DFT results

crystal  space group  functional  phonon-limited electrical resistivity at room temperature in the lowest-resistivity direction [μΩ-cm]  ρ_max/ρ_min over crystal directions  phonon contribution to the electrical resistivity at 77 K (Ziman formula) [μΩ-cm]  phonon-limited (1/ρ)(dρ/dT) at room temperature [% per K]  τ_Drude(300 K) [fs]  Drude plasma frequency ω_p from PBEsol [eV]
Th2AgSi3  P-6m2, no. 187  GGA-PBEsol  11.37  5.25  1.99  0.39  19.0  4.07